Q: What does DFT-r2SCAN give for MnLiP [P4/nmm]?
A: The volume is 16.4 Å³/atom.